Computed values

ωB97X-D3(BJ) gives gaseous Ag(Me-amd) (name: (N,N'-dimethylacetamidinato)silver) a shortest Ag-N distance (center to ligand) of 2.254 Å, a longest Ag-N distance (center to ligand) of 2.259 Å and a N-Ag-N angle of 60 degrees.
ωB97X-D3(BJ) predicts that gaseous Ag(Me-amd)⁻ (doublet, rearranged, anion of: (N,N'-dimethylacetamidinato)silver) has a shortest Ag-N distance of 2.230 Å.
PBE0-D3(BJ) gives gaseous Ag(guan) (guan: N,N'-diisopropyl-2-dimethylamidoguanidinato) a shortest Ag-N distance (centre to ligand) of 2.247 Å, a longest Ag-N distance (centre to ligand) of 2.255 Å, an intrinsic atomic orbital charge on the central Ag of 0.62 e and a Bader charge on the central Ag of 0.54 e.